DFT results

Formula; Theory; Remark; Thermochemical threshold at 0 K [eV]
gas-phase dissociative electron attachment e⁻ + In(O)Me → InO + CH3⁻; CCSD(T)//ωB97X-D3(BJ); not checked against measurements; 2.31
O⁺ fragment ion production via e⁻ + CuO2 → CuO + O⁺ + 2e⁻ in the gas phase; B2GP-PLYP-D3(BJ)//ωB97X-D3(BJ); "not checked against measurements; the double hybrid and the other functionals disagree; a ground state's spin is unsure"; 15.34
gas-phase dissociative electron attachment e⁻ + MnMe2 → MnMe⁻ + CH3; CCSD(T)//ωB97X-D3(BJ); not checked against measurements; 1.87
gas-phase dissociative ionization e⁻ + ReMe → Re + CH3⁺ + 2 e⁻; ωB97M-V//ωB97X-D3(BJ); not checked against measurements; 11.78